Simulation summary

PBE gives rock-salt InN (Fm-3m) a theoretical energy of the lowest unoccupied state relative to the highest occupied state of 0.048 eV. rVV10 predicts that rock-salt ScC (Fm3̄m) has a ΔEf of -0.27 eV/atom.